Computed values

| Crystal | Symmetry | Theory | Remark | Result |
|---|---|---|---|---|
| tetragonal BaIr$_{2}$P$_{2}$ | No. 139 | r²SCAN+rVV10 | - | formation energy -0.97 eV atom⁻¹ |
| rhombohedral LiRaCl$_{3}$ | No. 167 | DFT (PBEsol) | without LO-TO splitting | top zone-centre optical mode 326 cm^-1 |
| orthorhombic Na$_{5}$PS$_{4}$I$_{2}$ | No. 38 | r²SCAN+rVV10 | - | volumetric mass density 2.73 g/cc; cohesive energy 3.15 eV atom⁻¹ |
| orthorhombic ZrAsBr | No. 59 | r²SCAN+D4 | - | electron effective mass for density of states calculations 2.46 m_0; smallest splitting between the lowest and next conduction bands near the conduction band minimum 0.00 eV; minimum directional electron effective mass 0.76 m_0; electron effective mass in the heaviest direction 2.93 m_0; vertical energy gap from the conduction band edge to the next band up 0.16 eV; m*$_{DOS}$,h 0.70 m_0 |
| SmVO4 | I41/a | r2SCAN meta-GGA | 4f moments left out | total magnetic moment per atom 0.00 μB/atom |
| orthorhombic Nb$_{2}$W | No. 67 | PBEsol with the coupling to phonons | - | Sommerfeld coefficient 13.08 mJ/(mol K²) |
| RbVNF3 | P4mm | r2SCAN meta-GGA | - | formation energy -2.35 eV atom⁻¹ |
| trigonal Li$_{8}$AlN | No. 156 | r2SCAN meta-GGA | - | width of the hyperbolic energy window 0.00 eV; chroma √(a*² + b*²) 12; CIE 1976 lightness (L*) 91; red–green coordinate a* 5; b* (yellowness/blueness) 11; smallest principal plasma frequency ħω_p 3.96 eV |
| monoclinic CaAlSiN$_{3}$ | No. 9 | r2SCAN meta-GGA | - | formation energy -1.35 eV atom⁻¹ |
| orthorhombic Li$_{2}$SrNi$_{2}$N$_{2}$ | No. 65 | r²SCAN+rVV10, from the Fermi surface | - | average plasma frequency 4.71 eV |
| Ra2SrI6 | P-62m | r²SCAN+rVV10 | - | total magnetic moment per atom 0.00 μB/atom |
| tetragonal ZnTiN$_{2}$ | No. 115 | r2SCAN meta-GGA | - | computed energy band gap 1.86 eV |
| monoclinic Ge$_{2}$(OH)Br | No. 8 | r²SCAN+rVV10 | - | volumetric mass density 3.82 g/cc; formation energy with respect to competing phases 159 meV atom⁻¹; cohesive energy 3.58 eV atom⁻¹ |
| hexagonal LaZn$_{3}$P$_{3}$ | No. 194 | r²SCAN+rVV10 | - | min. optical phonon freq. (Γ point) -30 cm^-1; maximum phonon frequency ω$_{max}$ at the Gamma point (no NAC) 360 cm^-1 |
| orthorhombic Cu$_{2}$CdO$_{2}$ | No. 21 | HSE06 hybrid DFT | - | V/N 14.7 A^3/atom |
| monoclinic FeAsTe | No. 14 | HSE06 hybrid DFT | - | computed energy band gap 1.54 eV |